First-principles data

ordered Al0.75Ga0.25N (space group Pm-3m) / MS2 / energy of mixing from AlN and GaN in the Fm-3m structure 34.46 meV/atom
ordered Al0.5Ga0.5N (space group P4/mmm) / CHGNet 0.3.0+D3(BJ) (machine-learned potential) / energy of mixing from AlN and GaN in the Fm-3m structure 30.95 meV/atom